1. Tl₄MnSnF₁₂ (space group #166): r2SCAN meta-GGA formation energy from the elements -2.4 eV/atom
2. Hf₂Zr₂C₂SeS (space group #187), P6̄m2 configuration, 37% heteroatomic pairs: r2SCAN meta-GGA volume 16 Å³/atom
3. NaTmSe2 (space group R-3m): DFT (PBEsol) net magnetic moment μ 0.5 μ_B/atom
4. InCuS (space group #166): r2SCAN meta-GGA (remark: doubtful: the average over energy may be far from the value at the Fermi level itself, and can even change the other way) N(E) within ~0.4 eV of E_F 0.244 states/eV per atom
5. AuAgIn₂ (space group #156), at the lattice parameters of AuCuIn₂: DFT (PBEsol) mean nearest-neighbor separation 2.784 Å, mean bond length between the Ag site and its 6 nearest neighbours 2.790 Å
6. SnZnSe₂ (space group #156): rev-vdW-DF2 volume 28 Å³/atom
7. Y₃ScO₆ (space group #148), external pressure of 8 GPa: r2SCAN meta-GGA volume 13 Å³/atom
8. SrFe2Se4 (space group I4/m), +0.8% biaxial strain in the (001) plane: PBEsol+DMFT theoretical VBM–CBM gap 0.0 eV
9. In₂AlPAs₂ (space group #6): r²SCAN+rVV10 CBM effective mass 0.07 m_e
10. Al₄Nb₃C₆ (space group #166): SevenNet-l3i5 (machine-learned potential) (remark: without LO-TO splitting) highest phonon wavenumber at q = 0 (without LO–TO splitting) 829 cm⁻¹
11. AuF, sheet, on the lattice of TlF: rVV10 theoretical VBM–CBM gap 0.7 eV
12. zinc aluminate spinel (space group #227), [110] axis strained uniaxially by -1%: LAK (remark: doubtful) hole effective mass (harmonic mean over directions) 1.038 m_e